Crystal	Symmetry	Case	Method	Remark	Result
CsCdAsSe<sub>3</sub>	P2<sub>1</sub>/c	cadmium-on-cesium antisite	HSE06	further charges may be stable	(+/−) CTL above the VBM 1.77 eV; (+/−) CTL below the CBM 1.06 eV
wurtz-kesterite Li<sub>2</sub>ZnSnSe<sub>4</sub>	-	aluminum substitutional on tin, under the most favorable growth conditions for the defect	r2SCAN with HSE06 band edges	-	formation energy (E<sub>F</sub> = E<sub>g</sub>/2) 0.28 eV
K<sub>3</sub>VO<sub>3</sub>S	P2<sub>1</sub>/m	-	r2SCAN with HSE06 band edges	only lower bounds	E<sub>C</sub> − E<sub>F</sub> at the n-type dopability limit 0.18 eV
rock-salt barium telluride	-	strontium substitutional on barium, under the most favorable growth conditions for the defect	r2SCAN+rVV10 with HSE06 band edges	-	formation energy (E<sub>F</sub> = E<sub>g</sub>/2) 0.01 eV